DFT results

Calculations on the calcium nickel boride CaNi₁₂B₆ [R3̄m, No. 166] with DFT (r2SCAN) yield an elastic constant (C11) of 334 GPa, an elastic constant (C12) of 130 GPa, an elastic constant (C13) of 123 GPa, an elastic constant (C33) of 337 GPa, an elastic constant (C44) of 108 GPa and an elastic constant (C14) of -17.9 GPa.
With DFT (r2SCAN), we obtain for Ba₃In₃Ga₂ intermetallic [P6₃/mmc, No. 194] an elastic constant (C11) of 63.0 GPa, an elastic constant (C12) of 18.1 GPa, an elastic constant (C13) of 23.8 GPa, an elastic constant (C33) of 59.5 GPa and an elastic constant (C44) of 17.9 GPa.
With r2SCAN+rVV10, we obtain for KSSbSe [P1̄, No. 2] an elastic constant (C24) of -1.3 GPa, an elastic constant (C25) of -0.7 GPa, an elastic constant (C26) of 2.7 GPa, an elastic constant (C34) of -5.6 GPa, an elastic constant (C35) of -1.2 GPa and an elastic constant (C36) of 3.7 GPa.
Calculations on HgAl2Te4 [I-4] with r2SCAN+rVV10 yield an elastic constant (C11) of 49.2 GPa, an elastic constant (C12) of 21.6 GPa, an elastic constant (C13) of 28.1 GPa, an elastic constant (C33) of 49.2 GPa, an elastic constant (C44) of 26.9 GPa and an elastic constant (C66) of 23.2 GPa.
Calculations on Rh2VIn [P4/mmm] with DFT (r2SCAN) yield an elastic constant (C11) of 324 GPa, an elastic constant (C12) of 91.1 GPa, an elastic constant (C13) of 163 GPa, an elastic constant (C33) of 264 GPa, an elastic constant (C44) of 93.3 GPa and an elastic constant (C66) of 64.6 GPa.
Calculations on C₄H₄N₂ [P2₁/c, No. 14] with r2SCAN+rVV10 yield an elastic constant (C46) of 1.4 GPa.
Calculations on AgAsO₅Sn [C2/c, No. 15] with DFT (r2SCAN) yield an elastic constant (C46) of 9.6 GPa.
With DFT (r2SCAN), we obtain for YFe₂Ni intermetallic [R3̄m, No. 166] an elastic constant (C11) of 174 GPa, an elastic constant (C12) of 61.5 GPa, an elastic constant (C13) of 83.7 GPa, an elastic constant (C33) of 205 GPa, an elastic constant (C44) of 37.8 GPa and an elastic constant (C14) of 10.4 GPa.
Calculations on the vanadium cobalt arsenide V₄Co₅As₅ [I4̄, No. 82] with DFT (r2SCAN) yield an elastic constant (C16) of -9.7 GPa.
Calculations on Nb₄P₂S₂₁ [C2, No. 5] with r2SCAN+rVV10 yield an elastic constant (C44) of 17.4 GPa, an elastic constant (C55) of 6.8 GPa, an elastic constant (C66) of 10.9 GPa, an elastic constant (C15) of 3.5 GPa, an elastic constant (C25) of -0.1 GPa and an elastic constant (C35) of -19.7 GPa.
Calculations on the silver zinc fluoride Ag₂Zn₂F₇ [P1̄, No. 2] with DFT (r2SCAN) yield an elastic constant (C45) of -10.6 GPa, an elastic constant (C46) of -3.9 GPa and an elastic constant (C56) of -2.0 GPa.
Calculations on the strontium copper silicide SrCu₃Si [P4/nmm, No. 129] with DFT (r2SCAN) yield an elastic constant (C11) of 98.1 GPa, an elastic constant (C12) of 71.6 GPa, an elastic constant (C13) of 70.5 GPa, an elastic constant (C33) of 119 GPa, an elastic constant (C44) of 43.5 GPa and an elastic constant (C66) of 53.6 GPa.
Calculations on C₅H₁₂Cl₂N₄OZn [P1̄, No. 2] with r2SCAN+rVV10 yield an elastic constant (C11) of 16.2 GPa, an elastic constant (C12) of 11.3 GPa, an elastic constant (C13) of 4.0 GPa, an elastic constant (C22) of 31.1 GPa, an elastic constant (C23) of 12.9 GPa and an elastic constant (C33) of 24.8 GPa.
Calculations on the neodymium uranium sulfide Nd₂US₅ [Pnma, No. 62] with DFT (r2SCAN) yield an elastic constant (C44) of 45.4 GPa, an elastic constant (C55) of 40.1 GPa and an elastic constant (C66) of 42.5 GPa.
With DFT (r2SCAN), we obtain for the zirconium titanium tin oxide Zr₂TiSnO₈ [P2, No. 3] an elastic constant (C44) of 58.3 GPa, an elastic constant (C55) of 104 GPa, an elastic constant (C66) of 87.2 GPa, an elastic constant (C15) of 0.4 GPa, an elastic constant (C25) of -11.5 GPa and an elastic constant (C35) of -0.3 GPa.
With DFT (r2SCAN), we obtain for GeIO₆Rb [P312, No. 149] an elastic constant (C11) of 188 GPa, an elastic constant (C12) of 82.2 GPa, an elastic constant (C13) of 19.3 GPa, an elastic constant (C33) of 60.2 GPa, an elastic constant (C44) of 15.7 GPa and an elastic constant (C15) of -6.5 GPa.